DFT results

[r²SCAN] MoCu2 (P6/mmm): enthalpy of formation = 0.27 eV atom⁻¹
[SevenNet-0 (machine-learned potential)] Bi2OS2 (Ibam): enthalpy of formation = -0.61 eV atom⁻¹
[HSE] Sc2HfCdC (P4/mmm): enthalpy of formation = -0.58 eV atom⁻¹
[HSE] Mg6GaAl (Amm2): enthalpy of formation = -0.01 eV atom⁻¹